Simulation summary

At the PBEsol+DMFT level, TiCo3Al2 (space group Cmmm, No. 65) shows a largest lasting moment of a d shell in the paramagnet of 0.255 μB, a largest instantaneous moment of a d shell of 1.585 μB and a mass enhancement of the quasiparticles of 1.506. At the DFT (LDA) level, CaMgAgGa (space group F-43m, No. 216) shows a density of states within about 0.2 eV of the Fermi level of 0.487 states/eV per atom and a mean Fermi velocity of 7.373 10⁵ m/s. According to DFT-PBEsol, Hf2PdNiSi2 (space group R3m, No. 160) has an elastic constant C33 of 279.0 GPa, an elastic constant C44 of 73.79 GPa, a Poisson's ratio (Hill average) of 0.298, a longitudinal speed of sound in a polycrystal of 5.257 km/s, a transverse speed of sound in a polycrystal of 2.822 km/s and an elastic Debye temperature of 365.7 K. According to DFT-PBEsol, the Hf_{Ti} defect (site 3 of 3) in Ti3SiO8 (space group Pm, No. 6) (1 out of 6) has a calculated widest gap near the Fermi level of 2.648 eV and a calculated gap between filled and empty levels of 2.648 eV.